Simulation summary

Task: estimate the r²SCAN+U+rVV10 result for F7FeSe [P21/c].
Answer: calculated band gap 3.92 eV

Task: estimate the r²SCAN+rVV10 result for magnesium carbodiimide (MgCN2) [Cmcm].
Answer: calculated band gap 3.78 eV

Task: estimate the r2SCAN meta-GGA result for Nb2O5Si [P-1].
Answer: calculated band gap 0.39 eV

Q: What does HSE06 hybrid DFT give for AuLaSe [Pnma]?
A: The calculated band gap is 0.21 eV.

Task: estimate the r²SCAN+rVV10 result for GeMn3Rh4 [Im-3m].
Answer: calculated band gap 0.00 eV

Q: What does r2SCAN meta-GGA give for Hf4O8V [Pmmn]?
A: The calculated band gap is 0.00 eV.

Task: estimate the r2SCAN meta-GGA result for AlGa2Ho4Si2 [Cmcm] (remark: 4f levels left out).
Answer: calculated band gap 0.00 eV

Q: What does r²SCAN+rVV10 give for MgZn2Be2Te5 [Pna21]?
A: The calculated band gap is 2.41 eV.

Task: estimate the r2SCAN meta-GGA result for AlIr3Mn4 [P4/mmm].
Answer: calculated band gap 0.00 eV

Q: What does r²SCAN+rVV10 give for Al2MgSe4 [R-3m]?
A: The calculated band gap is 1.70 eV.

Q: What does DD-r²SCANH with spin-orbit coupling give for BiNa11O16Sn4 [P2]?
A: The calculated band gap is 3.01 eV.

Q: What does HSE06 hybrid DFT give for Mn2O8Si3 [P2221]?
A: The calculated band gap is 2.53 eV.

Q: What does HSE06 hybrid DFT give for VO2F [P1]?
A: The calculated band gap is 3.12 eV.

Q: What does r²SCAN+rVV10 give for Ir2O7Si [C2/c]?
A: The calculated band gap is 0.00 eV.

Q: What does HSE06 hybrid DFT give for BaCaRe2O6 [Pmc21]?
A: The calculated band gap is 2.51 eV.

Q: What does r²SCAN+rVV10 give for Al2S6TaZn [P3m1]?
A: The calculated band gap is 0.00 eV.

Q: What does r2SCAN meta-GGA give for La3Mn2C3 [I4/mmm]?
A: The calculated band gap is 0.00 eV.

Q: What does r2SCAN meta-GGA give for Ba3Sn3Bi4 [P2/m]?
A: The calculated band gap is 0.00 eV.

Task: estimate the HSE06 hybrid DFT result for BeF30Mg4Si5 [P1].
Answer: calculated band gap 10.29 eV

Q: What does rev-vdW-DF2 give for Al4Cu2Fe3Mg [P4/mmm]?
A: The calculated band gap is 0.00 eV.

Q: What does GW (G0W0 from r²SCAN) give for Al7F17O2 [C2] (start: r²SCAN)?
A: The calculated band gap is 10.76 eV.

Task: estimate the DD-r²SCANH result for Al3N8P3 [P4332].
Answer: calculated band gap 4.97 eV

Task: estimate the HSE06 hybrid DFT result for Ga2S5V2 [R-3m].
Answer: calculated band gap 1.30 eV

Q: What does r²SCAN+U give for CoO6RuZr [P21/c]?
A: The calculated band gap is 0.54 eV.